According to r²SCAN+rVV10, titanium monoarsenide (20-21) (#194) has a surface energy of 1.49 J/m².
According to r²SCAN, the barium neodymium chromium oxide BaNd2Cr2O7 (#139) (remark: 4f moments left out) has a largest atomic moment of 2.31 μB, a magnetisation of 0.00 T and a lead of parallel spins over the best other order of -102 meV per magnetic atom.